Computed values

crystal, symmetry, functional, remark, "energy of mixing ΔE_mix (reference states: Cs2PtI6 and Rb2PtI6, both in space group Fm-3m) [meV/atom]"
PtRbCsI6, F-43m, SCAN, doubtful: it includes the strain energy of another functional's geometry, 0.991